DFT results

| crystal | space group | system | method | remark | result |
|---|---|---|---|---|---|
| ZrGe2O6 | P-31m | - | hybrid DFT (HSE06) | - | theoretical band-gap energy 5.3 eV |
| AgPS | Pnma | (001) biaxial strain, ε = +1.2% | DFT-PBEsol | - | average volume per atom 20 Å3/atom |
| CoNiSn4 | P4/mmm | - | DFT (LDA) | - | average volume per atom 19 Å3/atom |
| K2Mg2Si2O7 | P-31m | under an applied pressure of 4.5 GPa | DFT-PBEsol | without LO-TO splitting | ω_max(Γ) 952 cm⁻¹ |
| Rb4BiAsSb4 | Fmm2 | - | PET-MAD-S 1.6 (machine-learned potential) | doubtful: it relaxed to a cell whose proportions differ from the given one's by over 8% | average volume per atom 44 Å3/atom |
| GeSbTe3 | P2_1/m | under an applied pressure of 0.5 GPa | hybrid DFT (HSE06) | doubtful | electronic density of states near the Fermi level (within about 0.2 eV) 0.467 states/eV per atom |
| CdB2GeO6 | R-3 | - | DFT-PBEsol | - | Hill shear modulus 71.40 GPa; Hill Young's modulus E_H 186.3 GPa; C11 352.2 GPa; C12 128.7 GPa; C13 98.84 GPa |
| LiMgZrAu | F-43m | - | SCAN+rVV10 | - | theoretical minimum direct band gap 0.498 eV |
| Pb5SeTe4 | R-3m | - | SevenNet-0 (machine-learned potential) | - | Hill shear modulus 20.71 GPa; Hill Young's modulus E_H 52.69 GPa; C11 64.77 GPa; C12 20.33 GPa; C13 30.52 GPa; C33 54.77 GPa |
| LiYAuTl | F-43m | - | SCAN | - | formation energy from the elements -0.7 eV/atom |
| WRuNi2 | I4/mmm | - | DFT-PBEsol | - | ρ(300 K) 35 μΩ cm |
| orthorhombic ZrMo2O8 | - | +2% strain applied along the [010] axis | DFT-PBEsol | - | theoretical band-gap energy 3.2 eV |